Simulation summary

When a Si dopant on a Hf site adjacent to a S dopant on an O site in monoclinic HfO2 [P21/c] (charge +1, spin 1/2, on the O site with 4 Hf at a mean 2.20 Å, about C1 symmetry, nucleus: O with 3 Hf at 2.12 to 2.19 Å and 1 S at 2.35 Å, 2.35 Å from the atom with the most spin) is calculated with DD-PBE0 on HSE06 geometries (remark: this charge is never the stable one), the isotropic ¹⁷O hyperfine coupling a is -79.9 MHz, the axial ¹⁷O hyperfine coupling b (A∥ = a + 2b) is -58.6 MHz, the quadrupole coupling eQVzz/h of ¹⁷O is -5.19 MHz and the net spin on the atom (in its Voronoi cell) is 0.355 electrons. We ran DFT-r2SCAN on a freestanding 1.68 nm (10-10) film of hexagonal Pd2Si [P-62m] (21 atomic layers, both faces Pd-terminated and cut 0.34 Å above the next Si layer, 300 K, current along [0001], by projection on atomic spheres) and found that its share of the ballistic conductance (layer 1 from the top, Pd) is 5.9 %, its share of the ballistic conductance (layer 2 from the top, Si) is 2.4 %, its share of the ballistic conductance (layer 3 from the top, Pd) is 4.9 %, its share of the ballistic conductance (layer 4 from the top, Pd/Si) is 10.6 %, its share of the ballistic conductance (layer 5 from the top, Pd) is 4.3 % and its share of the ballistic conductance (layer 6 from the top, Si) is 1.8 %.